Calculated properties

1. RbCrSe2 (R3m, no. 160): HSE06 calculated width of the largest electronic gap close to EF 1.615 eV, calculated E_gap (HOMO-LUMO) 1.615 eV, maximum spin magnetic moment on a single atom 3.227 Bohr magnetons